DFT results

a-In–Ga–Zn–O with cation ratio In:Ga:Zn = 3:1:1, In atom (bonded to 5 O at 2.05 to 2.47 Å), quenched sample no. 7, free of defects by LAK on r2SCAN geometries (remark: such values missed their lab check, which had only other elements; a learned potential made the glass) => C_Q(¹¹⁵In) -323 MHz
beta-Ga2O3 (C2/m), Ni on Ga's site, octahedral Ga site, charge +1, no free-carrier scattering, 1e20 defects/cm³, averaged over directions by r2SCAN + T-matrix and Boltzmann transport (remark: this method missed its lab check on dopants that give free carriers; the defect's scattering is probably a little low; the change in the bonds probably reaches beyond the atoms calculated) => lattice thermal conductivity κL at 300 K including only the force-constant perturbation of the defect 17.6 W/m-K